Computed values

## a-InGaZnO4 (low density, 5.53 g/cc), Ga atom (bonded to 4 O; 2.86 Å from the defect) at interstitial H (charge -1; as a hydroxyl; nearest metals Ga at 2.4 Å, In at 2.8 Å, In at 2.8 Å, Ga at 2.9 Å and Zn at 2.9 Å)
HSE06 on r2SCAN geometries results
remark: such values missed their lab check; a learned potential made the glass; it may ionize in a larger cell; metals trap two of the electrons, and in HSE06 such forms are almost never as stable as charge +1; includes a lasting rearrangement of the glass
C_Q(⁷¹Ga): -19.6 MHz